ordered Mg0.6Zn0.4O (R-3m); r²SCAN; formation energy -2.45 eV per atom